First-principles data

Cd₄SSe₃ (No. 6), (001)-plane biaxial strain: +1.6% | DFT (PBEsol) (remark: without LO-TO splitting) | top zone-centre optical mode 257 cm-1
CaZn₂As₂ (No. 164), (0001)-plane biaxial strain: -3% | PET-OMAD-S (machine-learned potential) | elastic strain energy 17.25 meV per atom | average in-plane stress (tensile positive) -4.797 GPa
Pd₄Al₇In (No. 215) | DFT (PBEsol) | mean atomic volume 17.6 Å³ per atom
SrZnNBr (R-3m) | WC (remark: doubtful: it includes the strain energy of another functional's geometry) | ΔE_f -0.77 eV/atom
NaHS (No. 11), fixed NaHSe cell | AM05 (remark: without LO-TO splitting) | top zone-centre optical mode 2503 cm-1
GeSe₂ (No. 186), fixed SnSe₂ cell | r2SCAN+rVV10 | minimum optical phonon frequency ω_min at the Γ point (imaginary modes negative) 11.23 cm-1
MgZnTiSnO6 (R3) | rigid-ion Morse (force field) | second-order elastic constant C44 46.86 GPa | highest Gamma-point phonon wavenumber of the calculated cell 774.4 cm-1 | mixing enthalpy with respect to R3 Zn₂TiSnO₆ and R3 Mg₂TiSnO₆ -1.279 meV per atom | Poisson's ratio ν_H in the Hill approximation 0.306 | longitudinal wave speed c_L in a polycrystal 6.747 km/s | polycrystalline shear wave velocity 3.570 km/s
Pd2In2Sn (P-3m1) | PET-MAD-S 1.6 (machine-learned potential) | second-order elastic constant C44 34.67 GPa | Poisson's ratio ν_H in the Hill approximation 0.316 | longitudinal wave speed c_L in a polycrystal 3.732 km/s | polycrystalline shear wave velocity 1.937 km/s | elastic Debye temperature θ_D 236.7 K
NiRu₃Cu₈ (No. 164), fixed Co₃NiCu₈ cell | HSEsol | density of states N(E) averaged over approximately E_F ± 0.4 eV 0.372 states/eV per atom
Co₅Al₂In (No. 139) | DFT (PBEsol) | mean atomic volume 12.0 Å³ per atom
MgZn3S3Te (P3m1) | BEEF-vdW | calculated energy band gap 0.49 eV
Er3InO (Pm-3m) | HSE06 hybrid DFT | magnetic moment 1.91 μB per atom
NaKTe (F-43m) | DFT (PBEsol) | ΔE_f -0.91 eV/atom
ScIrCoAl (No. 216) | PET-OMat-S (machine-learned potential) | mean atomic volume 14.4 Å³ per atom
stannite-type Cu₂HgGeS₄, (110)-plane biaxial strain: -0.5% | HSE06 hybrid DFT | calculated E_g (direct) 1.184 eV | elastic strain energy 0.421 meV per atom | average in-plane stress (tensile positive) -0.665 GPa [lab value: unstrained Cu2HgGeS4 (high-temperature orthorhombic, Pmn21): band gap = 1.6 eV]
Cd₂SSe (No. 160), (0001)-plane biaxial strain: -1.5% | MS1 | elastic strain energy 3.993 meV per atom | average in-plane stress (tensile positive) -1.403 GPa